Simulation summary

[r2SCAN+rVV10] Sr3P (R-3m): interband part of Im ε(ω) at a photon energy of 3 eV = 3.9, interband part of Im ε(ω) at a photon energy of 5 eV = 3.2
[r2SCAN+U] MnVF4 (No. 14): stiffness coefficient c11 = 130 GPa, stiffness coefficient c12 = 88.5 GPa, stiffness coefficient c13 = 83.7 GPa, stiffness coefficient c22 = 110 GPa, stiffness coefficient c23 = 84.6 GPa, stiffness coefficient c33 = 156 GPa